Simulation summary

According to HISS + transition-state theory with a kT/h prefactor, dangling bond on a silicon atom with two Si and one O nearest neighbors, in the vicinity of the SiO2/Si(001) interface (1.2 Å into the Si from interface 1, total charge 0, reaction: Si-Cl + H2O → Si-OH + HCl) (remark: one path at one site in one model; an end point may not be fully relaxed; not checked against measurements) has a log10 of the zero-point-corrected forward rate per second (at 125 °C) of -1.0 and a log10 of the zero-point-corrected forward rate per second (at 400 °C) of 4.9.
At the transition-state theory on HSE06-D3(BJ)//r2SCAN+rVV10 level, the reaction GeH3C4H9(g) → GeH2C4H9* + H* (dissociative adsorption; GeH2C4H9 goes to the Ge adatom and H to the Ge rest atom) at an adatom and the nearest rest atom (bare Ge and bare Ge) on bare Ge(111)-(2×2) surface with adatoms (1.66 nm² surface cell) (remark: r2SCAN+rVV10 missed its lab check on barriers) shows a log10 of the rate constant of crossing the barrier in s⁻¹ (from the adsorbed state, 300 °C) of 3.7, a log10 of the rate constant of crossing the barrier in s⁻¹ (from the adsorbed state, 400 °C) of 5.0 and a log10 of the rate constant of crossing the barrier in s⁻¹ (from the adsorbed state, 500 °C) of 5.9.
According to harmonic transition-state theory on optB88-vdW//rev-vdW-DF2, the reaction MoCp2Cl2* → MoCp2Cl* + Cl* on Mo(110) precovered with 11.4 Si per nm² (surface cell area 1.75 nm²) (remark: the same calculation in rev-vdW-DF2 missed its lab check on clean surfaces' barriers; the surface itself rearranges; may be too fast, as any rise to the separated fragments isn't counted) has a log10 of the forward rate constant in s⁻¹ (200 °C) of 11.1, a log10 of the forward rate constant in s⁻¹ (300 °C) of 11.5 and a log10 of the forward rate constant in s⁻¹ (400 °C) of 11.7.
According to HSE06-D3(BJ)//r2SCAN+rVV10, the reaction In(N2H4)2* + 3 F* → In vacancy + InF3(N2H4)2(g) at a top In atom (originally bonded to 6 F) on (01-12) facet of InF3 (1.17 nm² surface cell) (remark: not checked against measurements; a state may be metastable) has a desorption energy of the etch product of 4.75 eV.
According to HISS, an N vacancy near the interface of Si2N2O on Si(001) (1.4 Å into the amorphous Si2N2O from interface 1, at a site bonded to 3 Si) (remark: one site in one model; one charge is only metastable; the same calculation in HSE06 missed its lab check) has a transition level above valence band of Si (+1/0) of 1.99 eV.
According to DFT-r2SCAN, an In atom (bonded to 5 O; 3.95 Å from the defect) at interstitial H (charge +1; as a hydroxyl; nearest metals Zn at 2.5 Å, In at 2.6 Å, In at 2.7 Å, In at 3.1 Å and Zn at 3.1 Å) in amorphous In-Zn oxide (In:Zn = 2:1) (remark: not checked against measurements; a learned potential made the glass; includes a lasting rearrangement of the glass; without the cell's charged background, about 0.2 eV higher per unit of positive charge; with the core hole its sign may differ) has an initial-state In 1s binding-energy shift (relative to its element's mean in the defect-free film) of 0.23 eV and an initial-state In 1s binding-energy shift (relative to the same atom without the defect) of 0.33 eV.
According to rev-vdW-DF2//r2SCAN+rVV10, the removal of one surface atom as H2O(g) on surface-fluorinated rutile-type GeO2(110) with initial F densities of 5.6 nm⁻² (terminal) and 5.6 nm⁻² (bridging), after HF adsorption to 7.5 nm⁻² (1.07 nm² surface cell) (remark: not checked against measurements; a rebuilt layer, which a real surface needn't reach; an upper bound; sensitive to the slab's thickness) has a removal energy (at the easiest site found, with any ligands taken from the surface) of 1.48 eV.
At the PBEsol on rescaled r2SCAN geometries level, F bound to the Al vacancy in hexagonal tantalum aluminum carbide Ta2AlC in P6_3/mmc (relative to the vacancy-free host, F adjacent to 2 Al and 2 Ta, HF as F source and H2 as by-product, pure Al as reservoir for the removed Al) (remark: not checked against measurements) shows a solution energy (without zero-point energy) of 2.52 eV and a solution energy (with zero-point energy from r2SCAN) of 2.46 eV.
At the PBEsol + non-self-consistent spin-orbit coupling on rescaled r2SCAN geometries level, a free-standing (100) nanofilm (thickness 0.56 nm) of orthorhombic palladium silicide PdSi in Pnma (8-atomic-layer slab, both surfaces Si-terminated, unrelaxed spacing of 0.97 Å to the subsurface Pd layer, T = 300 K, transport along [001]) (remark: not checked against measurements) shows a ballistic conductance per width of 3.16 G₀/nm, a ballistic conductance per cross-sectional area of 0.441 ×10¹⁵ S/m², a ratio to the bulk's ballistic conductance per area of 0.954 and a ratio to the bulk's conductivity (at the same constant relaxation time) of 0.420.
At the DFT-HSE06 level, Y on Hf's site next to Zr on Hf's site in monoclinic HfO2 in P21/c (charge +1, spin 1, about C1 symmetry) shows a net spin on all the Hf atoms of -0.06 electrons, a net spin on all the O atoms of 2.07 electrons, a net spin on all the Y atoms of -0.01 electrons and a net spin on all the Zr atoms of 0.00 electrons.
According to HSE06 on r2SCAN geometries, a Ga atom (bonded to 5 O at 1.84 to 2.18 Å) in amorphous In-Ga mixed oxide with a molar In-to-Ga ratio of 1:1 (melt-quench model no. 8, without defects) (remark: such values missed their lab check; a learned potential made the glass) has a quadrupole coupling C_Q of ⁷¹Ga of 16.0 MHz.
According to DFT-HSE06, C on O's site in monoclinic ZrO2 in P21/c (on the O site with 3 Zr neighbours at a mean 2.09 Å, net spin 0 μB at charge +6 and 1 μB at charge +5) (remark: it has rearranged away from the named sites; one charge is never the lowest (negative U); an unsure charge correction; such barriers missed their lab check, and real ones can be far lower) has a Marcus capture barrier (electron capture at charge +6) of 0.03 eV.
According to HSE06 on r2SCAN geometries, N-doped ZnSe (F-43m, 6.9×10²⁰ cm⁻³, 3.12% of Se sites substituted) (neutral dopants on a regular lattice, r2SCAN cell of the dopant-free crystal, SOC off) (remark: this method missed its lab check) has a rise of the absorption edge of 0.117 eV, an optical effective mass of the holes of 0.695 m_e and a unscreened plasma energy of 1.17 eV.
At the HSE06 on r2SCAN geometries level, an O atom (bonded to 1 In and 3 Zn; 3.41 Å from the defect) at an O vacancy holding one H (charge +1; as H on metal; the missing O was bonded to 2 In and 2 Zn; nearest metals Zn at 2.0 Å, In at 2.1 Å, In at 2.4 Å, Zn at 2.5 Å and Zn at 3.5 Å) in amorphous phase of In-Ga-Zn-O with 2:1:3 cation stoichiometry (remark: such values missed their lab check; a learned potential made the glass) shows a quadrupole coupling C_Q of ¹⁷O of 1.79 MHz.
According to DFT-r2SCAN, an O atom (bonded to 4 In; 3.28 Å from the defect) at an O vacancy holding one H (charge +1; as H on metal; the missing O was bonded to 1 In and 2 Zn; nearest metals Zn at 1.8 Å, Zn at 1.9 Å, In at 2.0 Å, In at 3.2 Å and In at 3.7 Å) in amorphous In-Zn mixed oxide with a molar In-to-Zn ratio of 5:1 (remark: such values missed their lab check; a learned potential made the glass) has a quadrupole coupling C_Q of ¹⁷O of 3.21 MHz and a field-gradient asymmetry η of 0.75.
According to HSE06 on r2SCAN geometries, an O atom (bonded to 3 Ga; 3.84 Å from the defect) at interstitial H (charge -1; as H on metal; nearest metals Ga at 1.5 Å, Ga at 2.6 Å, Ga at 2.6 Å, Ga at 2.7 Å and Ga at 3.4 Å) in Ga2O3 in the amorphous phase (remark: such values missed their lab check; a learned potential made the glass; usually not the lowest form at this charge) has a quadrupole coupling C_Q of ¹⁷O of 6.02 MHz.
At the DFT (LDA) level, an antiparallel bilayer of GaSe-type AlSe on SnS2 sliding from AbC AccA to AbC BaaB stacking (registry given bottom first, anions in caps, strained to a shared lattice constant a) (remark: not checked against measurements; the LDA lacks long-range dispersion) shows an interlayer binding energy (in AbC AccA stacking) of 9.86 meV/Å².
At the DD-RSH-CAM level, Bi on Al's site in GaAlSb2 in P-4m2 (an ordered alloy) shows a distance from the Bi atom to its nearest neighbour, Sb (charge +1) of 2.93 Å and a displacement of the Bi atom from the lattice site (charge +1) of 0.02 Å.
According to DFT-r2SCAN, Sc on the Si site neighboring vanadium on the Si site in 4H-SiC in P6_3mc (Si_k–Si_k site pair, M(q = -1) = 1 μ_B, M(q = -2) = 2 μ_B) (remark: the pair isn't bound at some charges) has a mass-weighted displacement ΔQ between the charge states (-1/-2) of 0.69 amu^½ Å and a largest displacement of an atom between the charge states (-1/-2) of 0.11 Å.
According to DFT-r2SCAN, an ordered alloy with antimony at a site fraction x = 1/8 on the phosphorus sublattice of indium phosphide InP in F-43m (charge-neutral In8P7Sb cell with F-43m symmetry, sheared on the (111) plane in the [11-2] direction, remaining stresses relaxed to zero) has a strain energy (at 35% shear strain) of 166.6 meV/atom.
According to r2SCAN ΔSCF, a Hf atom (bonded to 1 N at 2.04 Å and 5 O at 2.06 to 2.39 Å; bonded to the added N; 2.8 Å into the amorphous HfO2 from the electrode's outer plane) at N on O's site (1.6 Å into the amorphous HfO2 from the electrode's outer plane) in a stack of Ti3AlC(001)/a-HfO2/Ti3AlC(001) stack (remark: atoms' shifts narrowly missed their lab check; one small model of the interface; the stack's own moments are left out; without the defect, a final state screened by an electron from the metal, up to 1 eV under the poorly screened one; the frozen core made Hf's shifts 21% too large in test molecules) has a core-level Hf 4f binding-energy shift (relative to the same atom without the defect) of -0.43 eV.
At the DFT-PBEsol level, interstitial Cl in zinc-blende GaP in F-43m (in the lowest form on its migration path) (remark: a rival form or path lies close; not checked against measurements) shows a relaxation volume (charge -1, Fermi level at the valence band top) of 24.6 Å³ and a relaxation volume (charge -1, Fermi level at the conduction band bottom) of 28.0 Å³.
According to LAK on r2SCAN geometries, an O atom (bonded to 2 Ga; 2.53 Å from the defect) at an O vacancy (charge 0; the missing O was bonded to 2 Ga and 1 Zn; nearest metals Ga at 1.2 Å, Ga at 1.5 Å, Zn at 2.7 Å, Ga at 3.5 Å and Zn at 3.6 Å) in amorphous Ga-Zn mixed oxide with a molar Ga-to-Zn ratio of 2:1 (remark: such values missed their lab check; a learned potential made the glass; includes a lasting rearrangement of the glass; the sign means little, as η is near 1) has a quadrupole coupling C_Q of ¹⁷O of -4.58 MHz.
According to DFT-HSE06, O_i near the a-HfO2/a-In3GaZn2O8 interface (0.3 Å into the amorphous In3GaZn2O8 layer from interface #2, charge-0 geometry bonded to 1 Hf + 1 In + 1 O, charge--2 geometry bonded to 2 Hf + 1 In) (remark: one site in one model; its depth differs with its charge) has a net spin moment (charge state -1) of 1 μB, a length of the O atom's shortest bond, to Hf (charge state -1) of 2.197 Å, an intrinsic atomic orbital (IAO) charge of the O atom (charge state -1) of -0.55 e and a largest Hirshfeld spin of one atom, on O (charge state -1) of 0.64 μB.